DFT results

Within TPSS, monoclinic MgCdW2O8 (P2) (on the lattice of MgZnW2O8) is found to have an average electron effective mass of 2.16 m_0. Within optB88-vdW, Cs3Cl2Br (P-3m1) is found to have a formation energy from the elements of -2.23 eV atom⁻¹. TaRu3 (Pm-3m) was studied in DFT-PBEsol, where its calculated E_gap equals 0.00 eV. Within DFT (LDA), trigonal Pb2GeSe3 (P-3m1) is found to have a V/N of 24.9 Å^3/atom.